formula; case; method; ⁷³Ge quadrupolar coupling constant [MHz]; EFG asymmetry parameter η; Voronoi spin population of the atom [electrons]; d-orbital spin population in the atom's PAW sphere [electrons]
rutile GeO2; Y_Ge, charge 0, spin 1/2, about Cs symmetry, nucleus: Ge with 6 O at 1.88 to 1.91 Å, 4.28 Å from the atom with the most spin, mean of 2 alike; HSE06; 16.3; 0.50; 0.000; 0.001